Calculations on Ba2PoTe (P4/mmm) with PBEsol0 yield a mixing enthalpy with respect to Fm-3m BaPo and Fm-3m BaTe of 3.711 meV/atom.